* TiV2Ir (P42/mmc): r2SCAN unit-cell edge length a 4.810 Å, c-axis length 4.870 Å, crystallographic density Dx 10.08 g/cc, mean nearest-neighbor separation 2.469 Å